ordered Cd₀.₅Hg₀.₅S₀.₂₅Se₀.₇₅ in No. 38 by SCAN+rVV10 → energy of mixing from Cd4SSe3 and Hg4SSe3 in the Amm2 structure 5.512 meV/atom